[mBEEF] SrLaRh2N2 (P-4m2), phosphorus-for-nitrogen substitution (P_{N}), 1 in 8 (remark: doubtful: it includes the strain energy of another functional's geometry): substitution energy = 1.1 eV
[r2SCAN+D3(BJ)-ATM] wurtzite AlN, chlorine-for-nitrogen substitution (Cl_{N}), 1 in 36: substitution energy = 8.6 eV
[DFT-PBEsol] Au5AgZn4 (P4/mmm), tin-for-zinc substitution (Sn_{Zn}) (8-fold site), 1 in 16 (remark: doubtful): substitution energy = 0.9 eV
[DFT-PBEsol] Pt2S3Se, chlorine-for-sulfur substitution (Cl_{S}) (site 3 of 3) in a sheet, 1 in 18: substitution energy = 0.8 eV
[MACE-MPA-0 (machine-learned potential)] Sr2CuZn2Sb3 (P63/mmc), mercury-for-copper substitution (Hg_{Cu}), 1 in 6: substitution energy = 0.3 eV
[BEEF-vdW] Y8Sb3PTe4 (R-3m), bismuth-for-antimony substitution (Bi_{Sb}), 1 in 6 (remark: doubtful: it includes the strain energy of another functional's geometry): substitution energy = 0.7 eV
[DFT (LDA)] HfNi2Si2 (I4/mmm), In substituting for Si, 1 in 10 (remark: doubtful: it includes the strain energy of another functional's geometry): substitution energy = 2.6 eV
[r2SCAN+SOC] Hf6CN (P-31c), lead-for-hafnium substitution (Pb_{Hf}), 1 in 24 (remark: doubtful: it includes the strain energy of another functional's geometry): substitution energy = 2.0 eV
[DFT-PBEsol] SrGa2O4 (Ama2), F substituting for O (site 1 of 3), 1 in 24: substitution energy = 0.9 eV
[r2SCAN+rVV10] antiperovskite Sr3SnO, germanium-for-tin substitution (Ge_{Sn}), 1 in 7: substitution energy = 0.6 eV
[DFT-r2SCAN] In4GaP2As3 (P1), nitrogen-for-phosphorus substitution (N_{P}) (next to 1 Ga and 3 In), 1 in 6: substitution energy = 1.3 eV
[SevenNet-0 (machine-learned potential)] MgCd3Hg2Te6 (P1), indium-for-mercury substitution (In_{Hg}) (site 1 of 2), 1 in 4: substitution energy = -0.4 eV
[DFT-r2SCAN] Sc4Pt2PdAg (R-3m), hafnium-for-scandium substitution (Hf_{Sc}) (8-fold site), 1 in 16: substitution energy = 0.6 eV
[DFT-PBEsol] Ta15W (Pm-3m), niobium-for-tantalum substitution (Nb_{Ta}) (site 1 of 4), 1 in 30: substitution energy = 0.0 eV
[r2SCAN+D3(BJ)] Ti2NbSn (Fm-3m), arsenic-for-tin substitution (As_{Sn}), 1 in 8: substitution energy = -0.4 eV
[SOGGA] Mg3BN3 (P4/mmm), gallium-for-boron substitution (Ga_{B}), 1 in 8: substitution energy = 2.9 eV
[DFT-r2SCAN] Ti2WCuAl8 (Amm2), Fe substituting for Al (next to 8 Al, 1 Cu, 2 Ti and 1 W), 1 in 24: substitution energy = 0.1 eV
[SCAN+rVV10] Ca4SeTe3 (Cmmm), sulfur-for-selenium substitution (S_{Se}), 1 in 4 (remark: doubtful: it includes the strain energy of another functional's geometry): substitution energy = -0.2 eV
[DFT-PBEsol] CrV2S4 (P-1), cobalt-for-vanadium substitution (Co_{V}), 1 in 8: substitution energy = 1.9 eV
[PET-OMat-S (machine-learned potential)] Cu3AsS4 (P-43m), niobium-for-copper substitution (Nb_{Cu}), 1 in 12: substitution energy = -1.2 eV
[rev-vdW-DF2] LiNb3O8 (Cmcm), Pb substituting for Li, 1 in 4 (remark: doubtful: it includes the strain energy of another functional's geometry): substitution energy = 2.0 eV
[r2SCAN+SOC] MgWRh6 (P4/mmm), aluminum-for-magnesium substitution (Al_{Mg}), 1 in 4: substitution energy = -1.1 eV
[DFT-r2SCAN] orthorhombic BeSiN2 (Pna21), germanium-for-silicon substitution (Ge_{Si}), 1 in 8: substitution energy = 2.6 eV
[DFT-r2SCAN] Ta2AuAl (Immm), lithium-for-gold substitution (Li_{Au}), 1 in 9: substitution energy = 1.7 eV
[PET-OMat-S (machine-learned potential)] PdNb2Se6 (C2/m), Sb substituting for Se (site 2 of 3), 1 in 30 (remark: doubtful: it includes the strain energy of another functional's geometry): substitution energy = 1.5 eV
[OFR2] Cr (Im-3m), substitutional lutetium (Lu_{Cr}), 1 in 32: substitution energy = 2.7 eV
[r2SCAN+SOC] Ta7Se12 (C2/m), bromine-for-selenium substitution (Br_{Se}) (site 2 of 4), 1 in 24 (remark: doubtful: it includes the strain energy of another functional's geometry): substitution energy = 0.8 eV
[MACE-MPA-0 (machine-learned potential)] MoSn2 (I4/mcm), cadmium-for-tin substitution (Cd_{Sn}), 1 in 16: substitution energy = 0.8 eV
[DFT (LDA)] GaAl3P2Sb2 (Cm), germanium-for-antimony substitution (Ge_{Sb}) (site 2 of 2), 1 in 12 (remark: doubtful: it includes the strain energy of another functional's geometry): substitution energy = 0.6 eV
[vdW-DF3-opt2] Ti10Ge7 (P-31m), tantalum-for-titanium substitution (Ta_{Ti}) (site 2 of 3), 1 in 20 (remark: doubtful: it includes the strain energy of another functional's geometry): substitution energy = 0.5 eV
[DFT-PBEsol] Mo2CSi (P-6m2), niobium-for-molybdenum substitution (Nb_{Mo}), 1 in 18: substitution energy = -0.2 eV
[r2SCAN+rVV10] MnCoO4 (Imma), chromium-for-manganese substitution (Cr_{Mn}), 1 in 4 (remark: doubtful: it includes the strain energy of another functional's geometry): substitution energy = 0.2 eV